DFT results

formula	space group	case	functional	result
Y2CoO4	I4/mmm	-	DFT-PBE	magnetic moment per atom 0.21 μ_B/atom
HfZr2SiO8	I-4	at 20 GPa	WC	reciprocal of the direction-averaged inverse hole effective mass 1.895 m₀